DFT results

1. breaking of the Zr-O bond in a cluster model of ZrO2, Zr(OH)3-OZr(OH)3, on reaction with F⁻ in the aqueous phase, with 6 extra explicit water molecules and 1 M etchant, route where the new group first attaches to the metal: PBE0-D3(BJ)/SMD//B3LYP-D4 (remark: this method missed its lab check; includes the metal's uptake of water; the metal may hold too few waters; forms with a further bridge, which can be much lower, were left out) Gibbs energy change ΔG for forming the prereaction complex from the separated reactants at 25 °C -63.6 kJ mol⁻¹, free energy of the Zr–F bond-forming transition state TS1 relative to the isolated reactants at 25 °C -23.2 kJ mol⁻¹, relative free energy of the pre-cleavage intermediate carrying a new non-aqua ligand on the metal (25 °C, sum of isolated reactants set to zero) -95.1 kJ mol⁻¹, ΔG_TS2 relative to the free reactants (Zr-O breaking, T = 25 °C) -48.4 kJ mol⁻¹, Gibbs free energy of the product complex relative to the separated reactants at 25 °C -77.6 kJ mol⁻¹
2. Mo2C [Pbcn, no. 60], solute Ag atoms, chemical potentials bounded by the elemental phases or spontaneous vacancy formation, competing compounds not considered: RPBE on r2SCAN geometries (remark: not checked against measurements) equilibrium interstitial diffusion activation energy Q in the Mo-rich limit, measured from its lowest-energy site 4.75 eV, equilibrium interstitial diffusion activation energy Q in the C-rich limit, measured from its lowest-energy site 5.03 eV
3. missing O atom with H added, near the boundary of amorphous La2O3 on amorphous SiO2, depth in a-La2O3 = 3.1 Å, relative to interface 1: DFT-HSE06 (remark: one site in one model; a lower electronic state wasn't relaxed; not checked against measurements) hydrogen binding energy with respect to interstitial H 5.5 Å into amorphous La2O3 (positive = bound), Fermi level at the conduction-band minimum of amorphous La2O3 -0.29 eV
4. H atom transfer from adsorbed CH3C(CH3)CH3 to the Al-terminated NiAl(100) surface, leaving CH3C(CH2)CH3*: optB88-vdW//rev-vdW-DF2 (remark: not checked against measurements) ΔE_rxn (species adsorbed separately) -0.49 eV
5. bare InP(001)(2×4) mixed-dimer surface, reaction CCl4(g) → CCl3* + Cl* (dissociative adsorption; CCl3 goes to the P atom and Cl to the In atom) at the two atoms of one dimer (bare In and bare P), lateral cell area of 2.77 nm²: HSE06-D3(BJ)//r2SCAN+rVV10 (remark: not checked against measurements) E_ads before reaction (negative = bound) -0.50 eV, energy of the product relative to the separated reactants -2.56 eV
6. O interstitial in amorphous In2O3, at a site where it rests at charge 0 as a peroxide ion, with O bonded to In at 2.20 Å, In at 2.49 Å, In at 2.58 Å, In at 2.65 Å, and O bonded to In at 2.21 Å, In at 2.27 Å, In at 2.31 Å: DD-PBE0 (remark: a learned potential made the glass; not checked against measurements, and a related check on crystals missed; one site in one model) transition level ε(0/2-) measured down from the CBM 0.80 eV, transition level ε(0/2-) measured from the VBM 1.74 eV
7. clean Mo(110), gain peak (mostly the antisymmetric deformation of CH3 bonded to C; the higher in wavenumber of 2 such) in the infrared difference spectrum (after less before, reacting groups only, field normal to the surface, 20 cm-1 line width) of the step SiH3(NiPr2) → SiH3* + NiPr2*, A_cell = 1.1 nm²: r2SCAN+rVV10 (remark: not checked against measurements; the product may have lower forms) increase in IIR per cell, reported as one line of the same peak amplitude 17 km/mol
8. missing O atom with N added, near the boundary of amorphous SiO2 on amorphous InGaZnO4, depth in a-InGaZnO4 = 3.1 Å, relative to interface 2: TASK (remark: one site in one model; a metastable level in HSE06; the glass itself may hold the carrier; the passivant doesn't stay bonded at the defect; the defect moves or rebonds away from this site; includes a wider rearrangement of the stack; an unsure charge correction; its depth differs with its charge; the same calculation in HSE06 missed its lab check) thermodynamic charge-state transition energy (+5/+4) measured from the valence band top of amorphous InGaZnO4 1.71 eV
9. Zr [P63/mmc, no. 194], interstitial fluorine (F_i) diffusion, direction of slowest transport, nearly the same in all directions: PBEsol + harmonic transition-state theory on rescaled r2SCAN geometries and vibrations (remark: not checked against measurements) base-10 logarithm of the diffusivity D (m²/s) at 100 °C -22.7, base-10 logarithm of the diffusivity D (m²/s) at 400 °C -15.4, base-10 logarithm of the diffusivity D (m²/s) at 800 °C -12.0, activation energy for diffusion from the Arrhenius slope at 400 °C 1.21 eV, common logarithm of the diffusion frequency factor D₀ in m²/s at 400 °C -6.4
10. aqueous conversion of [WF4(OH)(H2O)]⁻ (octahedral, triplet) to [WF4(OH)(H2O)]⁻ (octahedral, singlet): ωB97M-V/SMD//B3LYP-D4 with no outer waters (remark: not checked against measurements) ΔG⦵ at 25 °C 73.5 kJ mol⁻¹
11. gas-phase dissociative ionization e⁻ + Ti(NHMe)(NMe2)3 → Ti(NHMe)(NMe2)2 + NMe2⁺ (rearranged) + 2 e⁻: B2GP-PLYP-D3(BJ)//ωB97X-D3(BJ) (remark: not checked against measurements) thermochemical threshold at 0 K 9.32 eV
12. 4H-SiC [P63mc], Al on C's site, on the quasi-cubic site of C, net spin 0 μB at charge +5 and 1 μB at charge +4: DD-r2SCAN (remark: it has rearranged away from the named sites; an unsure charge correction; such values missed their lab check) FWHM at 0 K of the luminescence from electron capture by a centre of charge +5 0.40 eV
13. bilayer of WSiGeN4 (N-Si-N-W-N-Ge-N from the bottom) in AbBcBbA AbBcBbA stacking, atomic planes listed from the bottom, A/B/C for anions and a/b/c for cations: rev-vdW-DF2 (remark: not checked against measurements) E − E(AbBcBbA BcCaCcB) 57.85 meV per unit cell, vertical distance between the nearest atomic planes of adjacent layers 3.467 angstrom, change in electrostatic potential from the bottom vacuum to the top vacuum -991.0 mV
14. amorphous ternary oxide containing gallium and zinc in a mole ratio of 1 to 1, Ga atom (bonded to 4 O at 1.80 to 1.89 Å), non-defective cell, melt-quench realization 6: DFT-r2SCAN (remark: such values missed their lab check; a learned potential made the glass) ⁷¹Ga quadrupole coupling constant (C_Q) 9.1 MHz, quadrupolar asymmetry 0.32
15. N2O* → N2* + O* on EtCp-precovered Rh(111) (1.9 EtCp/nm²), lateral cell area: 1.57 nm²: RPBE//rev-vdW-DF2 (remark: no saddle was found on the path; the clean surface's cell may differ in width; the top lies below the separated reactants or products) adsorbate-induced change in the proposed pathway's maximum energy with respect to the clean surface (gas reference) -0.13 eV
16. near-interfacial H_i defect in an a-Y2O3/a-SiO2 stack, host a-Y2O3, depth from interface 1: 3.8 Å, bonded neighbors: 1 O at q = +2, 3 Y at q = -1: DFT-HSE06 (remark: one site in one model; a metastable level; includes a wider rearrangement of the stack; the H stays a proton, with its electrons on the stack's own atoms; not converged with the cell's size; this method missed its lab check; includes rebonding) vertical CTL (0 → +1) referenced to the VBM of a-Y2O3 2.75 eV, lattice relaxation energy following the vertical 0 → +1 transition 1.31 eV, mass-weighted distortion ΔQ (+1/0) 13.3 amu^½ Å
17. H-decorated V_O near the interface of Hf0.5Zr0.5O2/SiO2/Si(001), depth 0.1 Å in the amorphous Hf0.5Zr0.5O2, from interface 2 (the first interface between SiO2 and Hf0.5Zr0.5O2): DFT-HSE06 (remark: one site in one model; the defect moves or rebonds away from this site; includes a wider rearrangement of the stack; not checked against measurements) hydrogen binding energy (positive when bound, relative to the free atom) for a charge-conserving reaction at q = +1 2.13 eV
18. H/Ge(100)-(2×1) (1 ML, one H per dimer atom), Cl atom (in Cl2MoO2; bonded to Mo; one of 2 alike) of reacted MoO2Cl2 (inserted into a surface Ge-Ge bond), adsorbate coverage of 0.78 per nm²: HSE06 ΔSCF on r2SCAN+rVV10 geometries (remark: its lab check passed, but had no case like this; other products may be lower; less sure, as electrons probably drifted into a level that the hole pulls down) Cl 2p3/2 BE (vs. E_vac of the adsorbate-free surface, one-point calibration to experiment) 202.84 eV
19. amorphous ternary oxide containing gallium and zinc in a mole ratio of 2 to 1, Zn atom (neighbours O at 1.92, 1.96, 1.98 and 2.11 Å; nearest metal Ga at 2.69 Å; 3.39 Å from the defect) at interstitial H (charge +1; as a hydroxyl; nearest metals Ga at 2.5 Å, Zn at 2.6 Å, Ga at 3.2 Å, Zn at 3.3 Å and Ga at 3.3 Å): DFT-r2SCAN (remark: not checked against measurements; a learned potential made the glass; includes a lasting rearrangement of the glass; without the cell's charged background, about 0.2 eV higher per unit of positive charge; with the core hole its sign may differ) initial-state zinc 1s core-electron binding energy minus its mean value in the film without defects 0.02 eV, initial-state chemical shift of the Zn 1s XPS binding energy from the same atom's defect-free value -0.28 eV
20. monoclinic HfO2 [P21/c, no. 14], As_O, 3-fold O site, q = +1, relaxed to an off-site As_i–V_O-like geometry: DFT-PBEsol d(As–O) for the nearest O atom among the neighbours of As and of its original site 2.03 angstrom, As–O stretching force constant for the nearest O among the neighbors of As and of its initial site 4.7 eV/Å², arsenic–oxygen separation (2nd closest O atom neighbouring As or its initial position) 2.43 angstrom, As–O stretching force constant for the 2nd nearest O atom among the neighbors of As and of its initial site 0.5 eV/Å², d(As–Hf) for the nearest Hf atom among the neighbours of As and of its original site 2.49 angstrom, As–Hf stretching force constant for the nearest Hf among the neighbors of As and of its initial site 11.8 eV/Å²
21. an O vacancy with added H and NH2 near the interface of SiO2 on Si(001) (model 2), 0.8 Å into the Si from interface 1: DFT-HSE06 (remark: one site in one model; a metastable level; a lower structure may be missing; this method missed its lab check) +2/+1 CTL with respect to the VBM of Si 0.27 eV, +1/0 CTL with respect to the VBM of Si 0.18 eV
22. GaN, In_Ga-Mn_Ga associate, charge +2, spin 1, about C1 symmetry, nucleus: In with 4 N at 2.08 to 2.18 Å, part of the defect, 3.25 Å from the atom with the most spin: DFT-HSE06 (remark: the isotropic part lacks core polarization) ¹¹⁵In hyperfine A-tensor eigenvalue with the smallest absolute value 42.4 MHz, ¹¹⁵In A-tensor principal component (middle in magnitude) 42.7 MHz, A(¹¹⁵In) principal value (largest in magnitude) 51.9 MHz
23. breaking of the Ti-O bond in a cluster model of TiO2, Ti(OH)3-OTi(OH)3, on reaction with HF in the aqueous phase, no extra explicit H2O, [etchant] = 1 M, pathway where the new group coordinates to the metal first: ωB97M-V/SMD//B3LYP-D4 (remark: this method missed its lab check; includes the metal's uptake of water; the metal may hold too few waters; forms with a further bridge, which can be much lower, were left out) electronic energy of the exit-channel complex relative to the separated-reactant asymptote -59.3 kJ mol⁻¹
24. the reaction Al(CH3CH(CH2)CH3)3* → Al(CH3CH(CH2)CH3)2* + CH3CH(CH2)CH3* on Al/Sc-terminated Al3Sc(111) precovered with 2.5 CH3CH(CH2)CH3 per nm², 2.03 nm² cell: rev-vdW-DF2 (remark: this method missed its lab check on clean surfaces' barriers; any barrier to entering the layer is left out) energy of the activated complex relative to the reactant in the gas phase -0.88 eV
25. the aqueous oxidation of the Ge-Ge bond of Ge(SiH3)2(OH)-GeH3 (a cluster model of SiGe) by peracetic acid, 3 further explicit waters, etchant at 1 mol/L, one-step oxidation: LC-ωPBE-D3(BJ)/SMD//B3LYP-D4 (remark: this method missed its lab check; ωB97M-V's barriers for Ge and SiGe are far above those from measured etch rates) log10 of the per-bond transition state theory rate in s⁻¹ at 25 °C in 1 M etchant -12.6
26. otherwise passivated Si(001)-(2×1):H surface, reaction GeH3SiH3(g) → GeH2SiH3* + H* (dissociative adsorption) at the two atoms of one dimer (bare Si and bare Si), lateral cell size 2.36 nm²: transition-state theory on HSE06-D3(BJ)//r2SCAN+rVV10 with a ωB97M-V cluster correction (remark: r2SCAN+rVV10 missed its lab check on barriers) log10 of the reaction rate per free site (s⁻¹) from the gas phase at 1 Torr and 400 °C 3.0, log10 of the reaction rate per free site (s⁻¹) from the gas phase at 1 Torr and 600 °C 2.7, log10 of the reaction rate per free site (s⁻¹) from the gas phase at 1 Torr and 800 °C 2.6, log10 of the reaction rate per free site (s⁻¹) from the gas phase at 1 Torr and 1000 °C 2.5, log_10 k(400 °C) for barrier crossing by the adsorbed reactant (k in s⁻¹) 10.1, log_10 k(600 °C) for barrier crossing by the adsorbed reactant (k in s⁻¹) 10.6
27. Ir [Fm-3m, no. 225], indium atoms randomly occupying iridium lattice sites, defect-to-lattice-site ratio 2.9:100: DFT-PBEsol shortest In–In distance 2.82 angstrom, minimum In–Ir nearest-neighbor distance 2.71 angstrom, shortest Ir–Ir distance 2.63 angstrom
28. In-doped MgZnO2 (Pmc2₁) with 3.12% of the Zn sites replaced by In (6.6×10²⁰ cm⁻³), ordered alloy, periodic array of neutral dopants, at the undoped r2SCAN lattice, site symmetry m: DFT-r2SCAN (remark: not checked against measurements) avg. NN bond length at the In atom 2.074 angstrom, smallest interatomic separation between In and its nearest neighbors (NN) 2.063 angstrom, longest In nearest-neighbor bond length 2.090 angstrom, In displacement from the substitutional site 0.05 angstrom, mean NN distance dNN of the replaced atom (undoped host) 1.982 angstrom
29. β-Si3N4, Se_N, charge -2, spin 1/2, on the N site with 3 Si at a mean 1.74 Å, about C1 symmetry, nucleus: Se with 3 Si at 2.33 to 2.75 Å, part of the defect, 2.33 Å from the atom with the most spin: PBEsol on HSE06 geometries (remark: this charge is never the stable one; the isotropic part lacks core polarization; in a test radical the isotropic part was over 25% off the all-electron value) A_iso(⁷⁷Se) -4.62 MHz, ⁷⁷Se dipolar hyperfine constant T (A∥ = A_iso + 2T) 77.2 MHz
30. reactant adduct in the vapor-phase protolysis step RhF6 + PH3 → Rh(PH2)F5 + HF, quartet spin state: ωB97X-D3(BJ) d(H–F) for the bond formed by the reaction 2.28 angstrom, H-F Mayer bond order (bond formed by the reaction) 0.00
31. polar orthorhombic (Pca21) HfO2 with Eu on 6.25% of the cation sites and compensating vacancies on 1.56% of the O sites, stress-free, one quasi-random Hf30Eu2O63 cell, uniform polarization reversal with the polar and spacer layers swapping roles: DFT-PBEsol (remark: not checked against measurements; another path to the same state is lower) activation barrier for ferroelectric switching 88.6 meV per formula unit
32. amorphous In-Ga-Zn oxide (In:Ga:Zn = 1:3:2), O atom (bonded to 1 In and 2 Ga; 2.96 Å from the defect) at an O vacancy holding one H (charge -1; as H on metal; the missing O was bonded to 2 Ga and 1 Zn; nearest metals Ga at 1.6 Å, Zn at 1.7 Å, Ga at 1.9 Å, Ga at 2.9 Å and Zn at 3.4 Å): DFT-r2SCAN (remark: such values missed their lab check; a learned potential made the glass; it may ionize in a larger cell; metals trap two of the electrons, and in HSE06 such forms are almost never as stable as charge +1) NQCC C_Q for ¹⁷O 4.60 MHz, quadrupolar asymmetry 0.26